compound	symmetry	theory	result
As1 C2 Ga1 V4	P-6m2	r²SCAN	V/N 11.8 Å³ per atom
Co1 Cu1 O3	R-3	r2SCAN+U shifted to the HSE06 gap	computed offset of the absorption onset above the band gap 0.19 eV; direct-transition absorption onset at α = 10 × 10⁴ cm⁻¹ 2.37 eV; absorption coefficient at 589 nm from direct transitions 0.00 per μm; ideal solar cell efficiency for a 0.5 μm thick absorber with direct absorption only 14.6 %
B4 O12 Sr1 Ti3	C2	r2SCAN+U	principal EFG component Vzz at the Sr site -4.30 ×10²¹ V/m²; electric field gradient asymmetry η at the strontium nucleus 0.93; Sr quadrupolar coupling magnitude 31.7 MHz; highest ν_NQR(Sr) 4.90 MHz
Ge1 La1 N1 Ru1	P4/nmm	r²SCAN	elastic stiffness constant C11 185 GPa; elastic stiffness constant C12 94.1 GPa; elastic stiffness constant C13 126 GPa; elastic stiffness constant C33 264 GPa; elastic stiffness constant C44 70.5 GPa; elastic stiffness constant C66 57.1 GPa
S8 Sc1 Ta4	P6_3/mmc	r²SCAN	CIE 1976 lightness 64; colour parameter a* 5; CIELAB b* 0.00; colour coordinate C* (CIELAB) 5
Fe1 Na1 O3 Yb1	C2/m	r2SCAN+U	per-atom electron population of the occupied O(2p) states 5.1; centroid of the occupied O 2p PDOS (EF = 0) -3.58 eV
Au5 Pt1 Sr6	Cmmm	r²SCAN	volume-normalized absorption cross section of a small nanosphere in water (400–700 nm) 29 μm²/μm³; volume-normalized absorption cross section of a small nanosphere in water (700–1350 nm) 15 μm²/μm³
Ni2 Rh1 Te2	P2_1/m	r²SCAN	density of states at the Fermi level with spin-orbit coupling 0.48 per eV per atom
ZrSe2S	P21/m	r2SCAN+rVV10	principal EFG component Vzz at the Zr site 0.86 ×10²¹ V/m²; electric field gradient asymmetry η at the zirconium nucleus 0.03; Zr quadrupolar coupling magnitude 3.65 MHz; highest ν_NQR(Zr) 1.10 MHz; principal EFG component Vzz at the S site 20.7 ×10²¹ V/m²; electric field gradient asymmetry η at the sulfur nucleus 0.10
Tl3Nd2PmSe6	C2/m	r2SCAN+rVV10	average partial charge on thallium by Bader partitioning 0.57 e; average partial charge on neodymium by Bader partitioning 1.86 e; average partial charge on promethium by Bader partitioning 1.86 e; average partial charge on selenium by Bader partitioning -1.21 e
As1 Hf1 Rh1	Pnma	r²SCAN	shortest Rh–As distance 2.49 angstrom; shortest Hf–As distance 2.74 angstrom
La2 Ni1 Pt1 Si4	Amm2	r²SCAN	imaginary part of the interband dielectric function at 0.5 eV 63; imaginary part of the interband dielectric function at 0.75 eV 38; imaginary part of the interband dielectric function at 1 eV 30; imaginary part of the interband dielectric function at 1.25 eV 30; imaginary part of the interband dielectric function at 1.5 eV 25; imaginary part of the interband dielectric function at 2 eV 18